Mo(110) bearing 0.9 terrace F per nm², etch step *MoO + *F → MoOF(g) (the Mo is an adatom, and takes F from the terrace), 1.12 nm² cell by rev-vdW-DF2//r²SCAN+rVV10 (remark: not checked against measurements) -> ΔE_rxn before desorption of the products -0.37 eV, E_rxn to the adsorbed product (lowest-energy configuration found) -0.54 eV
single V atom on a pristine 2D GaSe sheet, one monolayer thick and freestanding, where it lands, in a periodic sheet of 64 atoms by HSE06+rVV10 on r²SCAN+rVV10 geometries -> E_HOMO vs. vacuum level on the side with the atom -3.74 eV, E_LUMO − E_vac (atom side) -3.28 eV
reaction Al(Me-amd)* → Al* + Me-amd* on Al/Ni-terminated NiAl(110), Me-amd: N,N'-dimethylacetamidinate by optB88-vdW//rev-vdW-DF2 (remark: this method puts whole depositions too far uphill) -> ΔE_r (each adsorbed species calculated separately) 1.00 eV
loss of one P atom from adsorbed PCH3 to the surface, forming CH3* and P*, on Al-terminated CuAl2(001) (θ phase) by harmonic transition-state theory on optB88-vdW//rev-vdW-DF2 (remark: the same calculation in rev-vdW-DF2 missed its lab check on barriers) -> log₁₀ of the forward rate constant k_f (s⁻¹) at 200 °C 1.3, log₁₀ of the forward rate constant k_f (s⁻¹) at 300 °C 3.4, log₁₀ of the forward rate constant k_f (s⁻¹) at 400 °C 4.8, log10 of the site-normalized backward rate constant in s⁻¹ at unit coverages, 300 °C -2.1
H⁺ loss from the rearranged gas-phase NbH4⁺ ion to give NbH3 by ωB97M-V//ωB97X-D3(BJ) (remark: not checked against measurements; a structure keeps a stray imaginary mode) -> energy of dissociation at 0 K 8.48 eV
HBr on hydroxylated wz-ZnO(0001) with 5.6 nm⁻² bridging OH, coverage 0.92 per nm², intact by r²SCAN+rVV10 (remark: the slab has an unscreened polarization field; at best metastable, as a reacted form is lower in r2SCAN+rVV10; a bond of the surface opens) -> substrate deformation energy E_def,sub 0.19 eV, E_def(adsorbate) 0.00 eV, interaction energy (E_int) of the distorted fragments, adsorbate and surface -0.41 eV, E_ads,nl (nonlocal dispersion part of the adsorption energy) -0.16 eV, zero-point energy change upon adsorption (ΔZPE) 0.04 eV, maximum adsorbate vibrational wavenumber (harmonic approximation) 2531 1/cm
amorphous InGaZnO4 with 6.9 OH per nm², O atom (in CO2; bonded to C, and to In of the surface) of reacted CO2 (turned into CHO3 (with OH from the slab, on In and Zn)), coverage 0.86 per nm² by PBEsol ΔSCF on r²SCAN+rVV10 geometries (remark: not checked against measurements; one small patch, and a learned potential made the glass; the surface is metastable, as it has a lower form; other products may be lower) -> O 1s core-electron binding energy shift (ΔCEBE) relative to O bound to C in an isolated CO2 molecule -4.48 eV
InAs (F-43m) with Cd on 6.25% of the In sites (1.1×10²¹ cm⁻³), periodic array of neutral dopants, at the undoped r2SCAN+rVV10 lattice, no spin-orbit coupling by TASK on r²SCAN geometries (remark: not checked against measurements) -> band velocity at E_F normalised to the undoped value after correction for band folding by the dopant array 0.99, retained spectral weight (unfolded band, Fermi surface) 87 %, Cd contribution to the band at the Fermi level 4.5 %, percentage contribution of the replaced atom to the undoped band at the Fermi level 1.6 %
gas-phase dissociative ionization e⁻ + Ca(allyl)2 → Ca(allyl)⁺ + allyl + 2 e⁻ by B2GP-PLYP-D3(BJ)//ωB97X-D3(BJ) (remark: not checked against measurements) -> thermochemical onset at 0 K 7.82 eV
Ru(CO)2 adsorbed on Ru(10-15) by optB88-vdW//rev-vdW-DF2 (remark: the same calculation in rev-vdW-DF2 missed its lab check) -> formation energy referenced to solid Ru and gas-phase CH4, H2O and H2 1.76 eV
uncovered (111) face of CoSi2 with a terminal silicon–cobalt–silicon trilayer, surface Si atom (bonded to H, 3 Co and 2 Si, and to Ge of the adsorbate; 0.1 Å below the adsorbate-free surface's top heavy atom) beside reacted GeH4 (split into GeH2 (on Co and Si) and 2 × H (on Si)), coverage 0.91 per nm² by r²SCAN+rVV10 (remark: other products may be lower) -> d_Si-H 1.61 Å, smallest bond length d(Si–Co) 2.25 Å, length of the longest silicon–cobalt bond 2.30 Å, smallest bond length d(Si–Si) 2.54 Å, longest Si–Si bond length 2.56 Å, Si–Ge bond length to the adsorbate 2.53 Å
gaseous NbCl5(CO), name: carbonylpentachloroniobium by ωB97M-V//ωB97X-D3(BJ) -> proportion of Nb 4d character in the extra electron's orbital in the optimised anion structure 62 %, proportion of Cl 3p character in the extra electron's orbital in the optimised anion structure 28 %, fraction of the relaxed anion's excess-electron orbital outside the occupied free-atom shells 6 %, √⟨r²⟩ of the excess-electron orbital at the anion's equilibrium structure 1.8 Å
gas-phase reaction HfI4 + HF → HfFI3 + HI by ωB97M(2)//PBE0-D3(BJ) -> 298 K reaction enthalpy -26.5 kJ/mol
O in place of one Ni atom in the top plane of the ferromagnetic Ni(100) surface, O relaxes off the site by r²SCAN+rVV10 on rescaled rev-vdW-DF2 geometries (remark: the same calculation in rev-vdW-DF2 missed its lab check on pure metals) -> energy of substituting oxygen from gaseous H2O less H2 for nickel, with the removed atom going to ferromagnetic solid nickel -0.08 eV, energy of segregation from the corresponding site 5.2 Å deep to this site (negative if favorable) -3.08 eV
La1 Rh2 Si2 in I4/mmm, r2SCAN structure by PBEsol + Boltzmann transport with a constant mean free path (remark: the same calculation in r2SCAN missed its lab check; a component's sign depends on the scattering that is assumed) -> ordinary Hall coefficient for B ∥ a and ω_cτ ≪ 1 at 295 K (R_H < 0 for electrons) 2.51 ×10⁻¹⁰ m³/C, low-field ordinary R_H (295 K, H ∥ c) -4.69 ×10⁻¹⁰ m³/C, ordinary R_H at 295 K (low-field limit, directional average, negative if electron-like) 0.111 ×10⁻¹⁰ m³/C
polar orthorhombic (Pca21) Hf0.5Zr0.5O2 with Gd on 6.25% of the cation sites and compensating vacancies on 1.56% of the O sites, (001) film at -2% biaxial strain, one quasi-random Hf15Zr15Gd2O63 cell, uniform polarization reversal with oxygen crossing the cation planes, through Pbcm by r²SCAN (remark: the same calculation in r2SCAN+rVV10 missed its lab check; real films switch at far lower fields) -> forward-switching intrinsic E_c, from the steepest gradient of the energy–polarization path 18.5 MV/cm, ideal coercive field from the steepest point of the switching energy profile, backward 17.5 MV/cm
wurtzite Al0.75Sc0.25N co-doped with Ca (2.08% of cation sites) and Hf (2.08% of cation sites), stress-free, one quasi-random Al34Sc12HfCaN48 cell, uniform polarization reversal through the layered hexagonal structure by LDA (remark: the same calculation in r2SCAN+rVV10 missed its lab check; real films switch at far lower fields) -> forward-switching intrinsic E_c, from the steepest gradient of the energy–polarization path 12.5 MV/cm, ideal coercive field from the steepest point of the switching energy profile, backward 11.5 MV/cm
gaseous Ga(NH2)3, name: triamidogallium by B2GP-PLYP-D3(BJ)//ωB97X-D3(BJ) -> IE_v 9.14 eV
Ni2GeP in Pbcm, r2SCAN structure, axes c < b < a by r²SCAN + spin-orbit coupling + Boltzmann transport with a constant mean free path (remark: the same calculation in r2SCAN missed its lab check) -> apparent charge-carrier density from the modulus of the mean Hall constant at 295 K 35.6 ×10²² cm⁻³, μ_H(295 K) per nm of mean free path 0.168 cm²/(V s)
the reaction Ta(CH3)2* → Ta(CH2)(CH3)* + H* on Si-terminated TaSi2(10-12) by RPBE//rev-vdW-DF2 (remark: the barrier may be too low, as DFT didn't follow the whole path) -> activation energy from the adsorbed reactant 0.81 eV
alpha-quartz SiO2, C interstitial (C(i)), charge 0, C1 symmetry by PBEsol at r²SCAN's lattice -> C–O bond length at the defect 1.234 Å
the gas-phase reaction Ti(OMe)4(NCMe) → Ti(OMe)4 + MeCN, NCMe: acetonitrile by ωB97M(2)//PBE0-D3(BJ) (remark: not checked against measurements; a ligand is only loosely held) -> enthalpy of bond dissociation at 298 K 22.5 kJ/mol
3C-SiC, O interstitial (O(i)), in the growth that favours it most, with chemical potentials relative to the elements of -4.24 eV for O by r²SCAN with HSE06 band edges (remark: a lower state may be missing; not checked against measurements) -> E_f(q = 0, E_F = E_VBM) 5.52 eV, E_f(q = -2, E_F = E_VBM) 10.47 eV, formation energy with the Fermi level at midgap 5.52 eV
O vacancy near the interface of amorphous Al2O3 on the (001) surface of bixbyite In2O3, 0.0 Å into the bixbyite In2O3 from interface 1 by r²SCAN (remark: one site in one model; one charge is only metastable; the same calculation in HSE06 missed its lab check) -> ε(+2/+1) − E_VBM of bixbyite In2O3 1.76 eV